aqueous oxidation of the Si-H bond of SiH2(CH3)-H (a cluster model of hydrogen-rich SiC or SiCO) by H2O2, 3 further explicit waters, etchant at 1 mol/L, one-step oxidation; r2SCAN-D4/SMD//B3LYP-D4 (remark: this method missed its lab check; the change with temperature is unreliable); log10 k (Eyring, per bond, k in s⁻¹, 80 °C, 1 M etchant) -4.0
InAl3As4 in P-43m, substitutional Sc impurity at the In site, an ordered alloy, with the pure elements as reservoirs; rev-vdW-DF2 with HSE06 band edges (remark: not checked against measurements); formation energy with the Fermi level at midgap -0.93 eV; ground-state defect charge for EF − EV = Eg/2 0.00 e